DFT results

rev-vdW-DF2 predicts that the band of the N-H stretch of weakly hydrogen-bonded NH bonded to Mo and Si (one mode per cell) at the reacting site after the step N-H* + MoO2Cl2 → N-MoO2Cl* + HCl on 2×1-reconstructed (100) face of silicon with each row consisting of identically oriented NH₂–Si–Si–H dimers (slab model with a cell area of 1.2 nm²) (remark: the product may have lower forms) has a harmonic wavenumber of 3043 cm^-1.
LAK on r2SCAN geometries gives a Zn atom (bonded to 4 O at 1.97 to 2.04 Å) in amorphous In-Ga-Zn-O (In:Ga:Zn = 1:1:2) (quenched sample no. 4, free of defects) (remark: such values missed their lab check; a learned potential made the glass) a nuclear quadrupole coupling constant C_Q of ⁶⁷Zn of 28.7 MHz.